Calculated properties

According to PBE+D3(BJ), zinc sulphide (Fm$\bar{3}$m) (12 GPa) (remark: doubtful: it includes the strain energy of another functional's geometry) has an enthalpy relative to the R3m structure of 11.29 meV/atom.
At the PET-OMat-S (machine-learned potential) level, tungsten disulfide (Pa$\bar{3}$) (3 GPa) (remark: doubtful: it includes the strain energy of another functional's geometry) shows an enthalpy relative to the R3m structure of 637.8 meV/atom.
According to optB88-vdW, NaTaS$_3$ (Cc) (2 GPa) (remark: doubtful: it includes the strain energy of another functional's geometry) has an enthalpy relative to the R3m structure of -131.9 meV/atom.